Calculations on a surface Ru atom (bonded to H and 9 Ru; 1.2 Å below the adsorbate-free surface's top heavy atom; one of 3 alike) beside intact adsorbed AlEt3 on Ru(0001) slab with an ordered (2×2) overlayer of O adatoms in threefold hcp positions (¼ monolayer) (coverage 0.99 per nm²) with r²SCAN ΔSCF on r²SCAN+rVV10 geometries (remark: its lab check passed, but had no case like this) yield a Ru 3d5/2 binding energy (referenced to the Fermi level, calibrated to one measured line) of 279.58 eV, a binding energy offset of the ruthenium 3d5/2 photoemission peak from the substrate's own peak of -0.42 eV, an initial-state Ru 3d5/2 chemical shift referenced to the substrate signal of -0.39 eV and a final-state term of ΔEB(Ru 3d5/2) relative to the substrate peak of -0.03 eV.